At the r2SCAN+rVV10 level, the band of the Si-H stretch of SiH bonded to three Si (2 modes per cell) at the reacting site after the step Cl* + H* → HCl(g) (at two bonded surface atoms (Ge-Cl and Ge-H)) on Si(110) with adsorbed H covering the rest of the surface (1.3 nm² cell) (remark: the product may have lower forms) shows an average length of the stretching bonds of 1.496 angstrom and a Cartesian spring constant between the bonded atoms along the internuclear axis of 15.7 eV/Å².

According to r2SCAN+rVV10, the band of the O-H stretch of OH bonded to Hf and Si (one mode per cell) at the reacting site after the step Hf-O-H* + SiCl4 → Hf-O-SiCl3* + HCl (earlier: HfCl4 binds at O-H and loses Cl as HCl, then H2O replaces the grafted group's Cl with OH, releasing HCl (three times)) on (101) surface of α-cristobalite SiO2 with 4.9 Q³ silanols/nm² (1.6 nm² cell) (remark: the product may have lower forms) has an average length of the stretching bonds of 0.969 angstrom and a Cartesian spring constant between the bonded atoms along the internuclear axis of 46.5 eV/Å².

According to r2SCAN+rVV10, the band of the Hf-N stretch of N bonded to two C and Hf (mixed with the torsion of CH3 bonded to N; one mode per cell) at the reacting site after the step N-H* + HfCp(NMe2)3 → N-Hf(C5H5)(NMe2)2* + HNMe2 on β-Si3N4(0001) surface terminated with 6.0 NH2 and 6.0 NH per nm² (1.5 nm² cell) (remark: the product may have lower forms) has an average length of the stretching bonds of 2.073 angstrom and a Cartesian spring constant between the bonded atoms along the internuclear axis of 14.3 eV/Å².

At the r2SCAN+rVV10 level, the band of the O-H stretch of weakly hydrogen-bonded OH bonded to two Al (the higher in wavenumber of 2 such; 2 modes per cell) at the reacting site after the step O-H* + MoOCl4 → O-MoOCl3* + HCl on hydroxyl-terminated α-Al2O3(0001) (15.3 μ-OH/nm²) (1.4 nm² cell) (remark: the product may have lower forms) shows an average length of the stretching bonds of 0.965 angstrom, a Cartesian spring constant between the bonded atoms along the internuclear axis of 47.0 eV/Å² and a H···Cl hydrogen-bond length of 2.29 angstrom.